First-principles data

formula, space group, system, theory, remark, result
monoclinic Sc4GeO8(100) surface, C2/m, film 10.1 angstroms in thickness, HSE06, -, theoretical VBM–CBM gap 5.69 eV
monoclinic BiCaO3, C2/c, "neutral bismuth vacancy (site 1 of 2), 40-atom cell, chemical potentials of the pure elements", AM05, doubtful: it includes the strain energy of another functional's geometry, formation energy 5.28 eV
trigonal AlInAsSb(11-20) surface, P3m1, film 6.5 angstroms in thickness, r²SCAN, -, E_vac − E_CBM 4.38 eV
tetragonal Mo2Nb3, I4/mmm, -, r2SCAN+SOC, -, DOS near E_F (about ±0.4 eV) 0.800 states/eV per atom
monoclinic Si3CGe2, Cm, "neutral silicon vacancy (site 2 of 3), 36-atom cell, chemical potentials of the pure elements", GGA-PBEsol, -, formation energy 2.74 eV
RbWBr6, R-3m, -, GGA-PBEsol, -, cell volume per atom 31.9 Å^3/atom
monoclinic AlIn6P3As4, Cm, "sulfur-on-arsenic substitution (site 4 of 4), 1 in every 12 substituted", r²SCAN, -, substitutional energy -1.41 eV
B19 RhMo(001) surface, Pmma, film 19.1 angstroms in thickness, GGA-PBEsol, -, surface energy per unit area 2.49 J/m²